BiNaO₆RuSb [R3] (-1.2% (0001) biaxial strain) was studied in CHGNet 0.3.0 (machine-learned potential), where its energy relative to the unstrained cell equals 1.656 meV/atom and its mean in-plane stress, positive in tension equals -1.490 GPa. S₅Te₃Zr₄ [Pm] was studied in vdW-DF-C09, where its density of states within about 0.4 eV of the Fermi level equals 0.194 states/eV per atom. Within DFT-PBEsol, Zr2FePd [P4/mmm] (spins 120° spiral) (remark: doubtful) is found to have a largest spin moment on one atom of 0.450 μB and an energy relative to the parallel start of 69.32 meV per Fe atom. HfS₈TaTiV [P2/m] was studied in SOGGA11, where its magnetic moment equals 0.1 μB per atom.